DFT results

- barium yttrium manganese sulfide Ba₂YMnS₅ [Cmc2₁]: HSE06 calculated E_gap 0.9 eV
- Ag3TcCl8 [C222]: HSE06 calculated E_gap 0.0 eV
- rubidium yttrium uranium selenide Rb₂Y₂USe₆ [C2/m]: HSE06 calculated E_gap 2.5 eV
- OsSi₄As₄ [P1]: HSE06 calculated E_gap 2.0 eV
- Rh3GaAl2 [P4/mmm]: r2SCAN calculated E_gap 0.0 eV
- FrSiS₃ [Cc]: r²SCAN+rVV10 calculated E_gap 3.0 eV
- GdPdCd [P-62m]: r2SCAN calculated E_gap 0.0 eV
- TlSrCeCl6 [P-31c]: HSE06 calculated E_gap 4.8 eV